1. HgCdSn₂Se₄ (P2/m): N12 electronic DOS in a window of about ±0.2 eV centered on the Fermi energy 0.183 states/eV per atom
2. Al₂Co₃ (P4/mmm): optPBE-vdW (remark: doubtful) electronic DOS in a window of about ±0.2 eV centered on the Fermi energy 0.686 states/eV per atom, electron spin polarization in an energy window around E_F -27.32 %
3. Ti2NbCoSi4 (Pmmm): PBEsol electronic DOS in a window of about ±0.2 eV centered on the Fermi energy 0.809 states/eV per atom
4. Cd₃SbBr₃ (Pm-3m): PBEsol electronic DOS in a window of about ±0.2 eV centered on the Fermi energy 0.173 states/eV per atom, Hill-averaged shear modulus G_H 18.36 GPa, E_Hill 48.75 GPa, elastic stiffness c11 90.58 GPa, elastic stiffness c12 25.29 GPa, elastic stiffness c44 12.24 GPa